ωB97M-V//ωB97X-D3(BJ) run on the gas-phase dissociation SiH3O⁻ → Si(O)H2⁻ + H, parent molecule: siloxy radical (remark: not checked against measurements) finished: dissociation energy (T = 0 K) = 3.71 eV
ωB97M-V//ωB97X-D3(BJ) run on gas-phase dissociation Mo(O)Me⁻ → MoMe + O⁻ (remark: not checked against measurements; a ground state's spin is unsure) finished: dissociation energy (T = 0 K) = 5.59 eV
ωB97M-V//ωB97X-D3(BJ) run on the gas-phase dissociation Ru(allyl)Cl(CO)3⁺ → RuCl(CO)3 + allyl⁺ (remark: not checked against measurements) finished: dissociation energy (T = 0 K) = 2.15 eV
ωB97M-V//ωB97X-D3(BJ) run on breakup of the free negative ion PHBr2⁻ into PHBr⁻ and Br fragments (remark: not checked against measurements) finished: dissociation energy (T = 0 K) = 2.61 eV
ωB97M-V//ωB97X-D3(BJ) run on the gas-phase dissociation butyrolactone⁺ → C4H5O2⁺ (SMILES O=C1[CH]CCO1) (rearranged) + H, parent molecule: γ-butyrolactone (remark: not checked against measurements) finished: dissociation energy (T = 0 K) = 2.48 eV
ωB97M-V//ωB97X-D3(BJ) run on the gas-phase dissociation TaO(OMe)⁺ → Ta(OMe) + O⁺ (remark: not checked against measurements) finished: dissociation energy (T = 0 K) = 14.43 eV
ωB97M-V//ωB97X-D3(BJ) run on the gas-phase dissociation Ge(allyl)Cl3⁻ → Ge(allyl)Cl2⁻ + Cl (remark: not checked against measurements) finished: dissociation energy (T = 0 K) = 2.25 eV
ωB97M-V//ωB97X-D3(BJ) run on gas-phase dissociation ZnCl(hmds)⁻ → Zn(hmds)⁻ + Cl, hmds: bis(trimethylsilyl)amido (remark: not checked against measurements) finished: dissociation energy (T = 0 K) = 3.57 eV